Calculations on tetragonal OsBeGe (osmium beryllium germanide) in I4mm (element: Ge) with PBEsol, harmonic yield a PBEsol rms displacement of Ge along one axis at 298 K of 0.057 Å.

Calculations on Ti2MoGe2 in P4/mbm (element: Ge) with PBEsol, harmonic yield a PBEsol rms displacement of Ge along one axis at 298 K of 0.061 Å.